Simulation summary

HSE06 hybrid DFT predicts that nickel in an interstitial position (Ni(i)) in hafnon (hafnium orthosilicate) (each chemical potential set to the energy per atom of the pure element) (remark: a lower state may be missing; a hybrid suits this metal reservoir poorly; not checked against measurements) has a formation energy with Fermi level at valence band top (charge -2) of 16.44 eV and a formation energy with Fermi level at valence band top (charge -4) of 30.13 eV.